- orthorhombic ZnSiN₂ (space group Pna2₁, orthorhombic), ion: Li, by: interstitial, directions: 1: a search for hops corrected in HSE06 (with a learned potential, which alone relaxed some or all structures) Em (Li_i, lowest-barrier path, HSE06) 1.08 eV